DFT results

Q: What does r²SCAN give for hexagonal monocalcium aluminate?
A: The average Bader volume of Ca is 12.7 Å3, the average Bader volume of Al is 3.5 Å3 and the average Bader volume of O is 17.4 Å3.

Task: estimate the r²SCAN+U+rVV10 result for ThFeCl6 (space group No. 15).
Answer: CBM effective mass 31.00 m₀